Computed values

HSE06 predicts that the Se_C defect in 4H-silicon carbide (4H polytype, charge +1, spin 1/2, on the hexagonal site of C, about Cs symmetry, nucleus: Si with 4 C at 1.87 to 1.90 Å, 3.14 Å from the atom with the most spin, mean of 2 alike) (remark: rough, as it's sensitive to the k-mesh; the isotropic part lacks core polarization) has an A_iso(²⁹Si) of -19.6 MHz and a ²⁹Si dipolar hyperfine coupling T (A∥ = a_iso + 2T) of -1.29 MHz.